Simulation summary

DFT-HSE06 predicts that the interfacial Si hop in Si(110)/SiO₂ (model D, path O-Si⁴⁺-O around site 25, θ(Si-O-Si) = 141°, 127°) has an energy of formation relative to the atom in the silicon crystal of 3.39 eV, a reaction energy of the hop of 0.780 eV and an activation barrier Ea for the diffusion jump of 3.05 eV.